Computed values

Formula  Symmetry  Method  Remark  Result
KSc2I6  #162  PET-OMat-S (machine-learned potential)  -  C44 3.85 GPa; ν_VRH 0.269; longitudinal wave velocity of the polycrystalline aggregate 2.161 km s⁻¹; shear sound speed (polycrystalline) 1.215 km s⁻¹; Debye temperature ΘD from the average sound velocity 113.8 K
Mn4C  #221  GGA-PBEsol  doubtful  C44 133.3 GPa; highest spin magnetic moment among all atomic sites 3.137 Bohr magnetons; ν_VRH 0.206; longitudinal wave velocity of the polycrystalline aggregate 7.776 km s⁻¹; shear sound speed (polycrystalline) 4.731 km s⁻¹; Debye temperature ΘD from the average sound velocity 715.7 K
Pd3Cu2  #166  PET-OMAD-S (machine-learned potential)  -  C44 49.93 GPa; ν_VRH 0.355; longitudinal wave velocity of the polycrystalline aggregate 4.780 km s⁻¹; shear sound speed (polycrystalline) 2.263 km s⁻¹; Debye temperature ΘD from the average sound velocity 319.1 K
Cs2RhF6  #164  SevenNet-l3i5 (machine-learned potential)  -  C44 4.86 GPa; ν_VRH 0.326; longitudinal wave velocity of the polycrystalline aggregate 2.306 km s⁻¹; shear sound speed (polycrystalline) 1.171 km s⁻¹; Debye temperature ΘD from the average sound velocity 144.0 K
Ti3GeO  #221  r²SCAN  -  C44 59.69 GPa; highest spin magnetic moment among all atomic sites 0.638 Bohr magnetons; ν_VRH 0.297; longitudinal wave velocity of the polycrystalline aggregate 6.708 km s⁻¹; shear sound speed (polycrystalline) 3.602 km s⁻¹; Debye temperature ΘD from the average sound velocity 500.2 K
Ca2TaZrO6  #146  MACE-MPA-0 (machine-learned potential)  -  C44 62.98 GPa; ν_VRH 0.328; longitudinal wave velocity of the polycrystalline aggregate 6.054 km s⁻¹; shear sound speed (polycrystalline) 3.061 km s⁻¹; Debye temperature ΘD from the average sound velocity 432.0 K
NbRu8  #139  PET-OMat-S (machine-learned potential)  -  C44 170.1 GPa; ν_VRH 0.295; longitudinal wave velocity of the polycrystalline aggregate 6.149 km s⁻¹; shear sound speed (polycrystalline) 3.318 km s⁻¹; Debye temperature ΘD from the average sound velocity 454.1 K
SrScAg2Ga2  #164  SevenNet-l3i5 (machine-learned potential)  -  C44 16.57 GPa; ν_VRH 0.322; longitudinal wave velocity of the polycrystalline aggregate 3.701 km s⁻¹; shear sound speed (polycrystalline) 1.896 km s⁻¹; Debye temperature ΘD from the average sound velocity 223.1 K